First-principles data

When ZrCu2Ga3 [Cmmm] is calculated with r2SCAN, the closest Cu–Cu contact distance is 2.48 Å, the Cu–Ga nearest-neighbor distance is 2.59 Å and the Zr–Ga nearest-neighbor distance is 2.77 Å.
When GdV<sub>2</sub>Al<sub>20</sub> [Fd-3m] is calculated with r2SCAN, the V–Al nearest-neighbor distance is 2.55 Å, the closest Al–Al contact distance is 2.68 Å and the Gd–Al nearest-neighbor distance is 3.12 Å.
We ran r2SCAN on TaFe<sub>2</sub>Ni<sub>9</sub> [P4/mmm] and found that its Fe–Ni nearest-neighbor distance is 2.46 Å, its closest Ni–Ni contact distance is 2.49 Å and its Ta–Ni nearest-neighbor distance is 2.52 Å.
We ran r²SCAN+U+rVV10 on HgCoF2 [R-3m] and found that its Co–F nearest-neighbor distance is 2.05 Å and its Hg–F nearest-neighbor distance is 3.08 Å.